Computed values

Formula & Symmetry & Theory & Result \\
\hline
VIr$_2$Zn & P4/mmm, #123 & r2SCAN meta-GGA & formation energy per atom -0.46 eV/atom \\
Zr2MoGe6 & C222 & DFT (PBEsol) & density of states N(E) averaged over approximately E$_F$ ± 0.4 eV 0.322 states/eV per atom \\